formula & symmetry & theory & remark & result & experimental value \\
\hline
hexagonal nickel carbide & P6₃22 & DFT (LDA) & - & density of states within about 0.2 eV of the Fermi level 0.625 states/eV per atom & - \\
MnFePdNi9 & P4mm & PET-OMat-S (machine-learned potential) & - & bulk modulus 181 GPa & - \\
monoclinic GaNaCl₃Br & Cc & MACE-MPA-0 (machine-learned potential) & doubtful: it relaxed to a cell whose proportions differ from the given one's by over 8% & formation energy -1.47 eV per atom & - \\
trigonal Ru₂SiGe & P3m1 & optPBE-vdW & - & volume 13.5 Å³ per atom & - \\
hexagonal Y₃Ni₂CuAl₃ intermetallic & P6̄2m & DFT (PBEsol) & - & density of states within about 0.2 eV of the Fermi level 0.672 states/eV per atom & - \\
T′-lanthanum cuprate & I4/mmm & DFT (LDA) & - & density of states within about 0.2 eV of the Fermi level 0.168 states/eV per atom & - \\
LuFeSi & P-62m & PET-OMat-S (machine-learned potential) & - & formation energy -0.54 eV per atom & - \\
orthorhombic hafnium(IV) nitride & Pnma & DFT (r2SCAN) & - & shear modulus (Hill average) 108.1 GPa; Young's modulus (Hill average) 278.4 GPa; Poisson's ratio (Hill average) 0.288; longitudinal speed of sound in a polycrystal 5.595 km/s; transverse speed of sound in a polycrystal 3.052 km/s & - \\
rhombohedral cesium molybdenum bromide (CsMoBr₆) & R3̄m & AM05 & - & magnetic moment 0.12 μB per atom & - \\
monoclinic BiRh₂AsS₂ & P2₁ & hybrid DFT (HSE06) & - & electron effective mass 0.72 electron masses & - \\
pyrochlore indium germanate & - & DFT (PBEsol) & - & calculated smallest direct gap 1.381 eV & In2Ge2O7 (C2/m): band gap = 4.43 eV \\
monoclinic SrGe₂Br₆ & C2/m & r²SCAN+rVV10 & - & mean distance from the Sr site to its 6 nearest neighbours 3.021 Å & - \\